First-principles data

CuO$_{4}$Sn$_{3}$ [P4mm], at 6 GPa by r2SCAN+rVV10 => density of electronic states g(E) within roughly 0.2 eV on either side of the Fermi level 0.201 states/eV per atom
tetragonal copper monoiodide, +2% uniaxial strain along [110] by r2SCAN+rVV10 => strain energy per atom -0.137 meV/atom, uniaxial tensile stress (negative in compression) -0.071 GPa